Calculated properties

- bcc-Mo Σ5 (001) twist grain boundary containing Sc, occupying Mo lattice sites, 1.01 solutes per nm²: r2SCAN shortest Sc-Mo distance 2.76 Å, Bader charge of the Sc solute 1.43 e, expansion normal to the boundary, relative to the clean one 0.05 Å